formula & space group & case & theory & remark & result & experiment \\
\hline
cubic Lu4AsP3 & No. 221 & - & DFT (r2SCAN) & without LO-TO splitting & top optical phonon 286 cm⁻¹ & - \\
monoclinic Cd2SnSe3S & No. 9 & - & DFT (r2SCAN) & - & energy relative to the P1 order 73.56 meV/atom & - \\
rhombohedral Ti2Te3 & No. 148 & -1.5% biaxial strain in the (10-10) plane & DFT (r2SCAN) & - & density of states within about 0.2 eV of the Fermi level 0.672 states/eV per atom; energy relative to the unstrained cell 4.076 meV/atom; mean in-plane stress, positive in tension -1.770 GPa & - \\
monoclinic Ag3Cd2AsO6 & No. 12 & - & DFT (PBEsol) & - & volume 14 Å³ per atom & - \\
orthorhombic Mn3Zn11 & No. 71 & -3% biaxial strain in the (001) plane & DFT (LDA) & - & density of states within about 0.4 eV of the Fermi level 0.553 states/eV per atom; spin polarisation near the Fermi level -21.80 %; largest spin moment on one atom 2.888 μB & - \\
YSc2AlN4 & C2/m & +1% biaxial strain in the (010) plane & SCAN & - & hole mass (harmonic mean over directions) 0.417 m_e & - \\
monoclinic GaAlAsSb & No. 10 & - & MS0 & - & energy of formation -0.1 eV per atom & - \\
monoclinic Bi4SSeTe4 & No. 8 & - & PET-MAD-S 1.6+D3(BJ) (machine-learned potential) & - & volume 32 Å³ per atom & - \\
cubic SrCaY4O8 & No. 216 & -2.4% biaxial strain in the (001) plane & DFT (PBEsol) & - & hole mass (harmonic mean over directions) 1.490 m_e; energy relative to the unstrained cell 8.123 meV/atom; mean in-plane stress, positive in tension -3.364 GPa & - \\
scheelite-type barium tungstate & - & +1% biaxial strain in the (100) plane & DFT (PBEsol) & - & calculated band gap 4.6 eV & - \\
tetragonal calcium titanate & No. 140 & +0.75% uniaxial strain along [110] & DFT (r2SCAN) & - & lowest optical phonon at the zone centre (negative if imaginary) -112.0 cm⁻¹ & - \\
W5Mo7 & P2/m & -1% biaxial strain in the (001) plane & DFT (r2SCAN) & - & volume 16 Å³ per atom & - \\
hexagonal diamond Si & P63/mmc & - & Tersoff (force field) & - & lowest optical phonon at the zone centre (negative if imaginary) 155.7 cm⁻¹ & - \\
Y4PdCu2Zn & R-3m & - & MACE-MPA-0 (machine-learned potential) & without LO-TO splitting & top optical phonon 138 cm⁻¹ & - \\
cubic Kr (krypton) & No. 225 & - & mBEEF & - & mean electron mass 0.54 electron masses & Kr (solid, Fm-3m): electron mass = 0.5 m_e (from Wannier series of methyl iodide impurity, impurity absorption spectra) \\
cubic MnFe3Pt12 & No. 229 & - & DFT (r2SCAN) & not the ground state & bulk modulus 243 GPa & - \\